First-principles data

[DFT (r2SCAN)] SmNiGe (space group Pnma), (1 0 1) surface, spin polarization neglected: work function = 2.8 eV
[r2SCAN+rVV10] Au3In2 (space group P-3m1), (10-12) surface: work function = 4.7 eV
[r2SCAN+rVV10] AcNiSi (space group P4/nmm), (0 0 1) surface, spin polarization neglected: work function = 2.7 eV
[DFT (r2SCAN)] Hf3Nb2Ga3 (space group P63/mcm), (21-30) surface: work function = 4.2 eV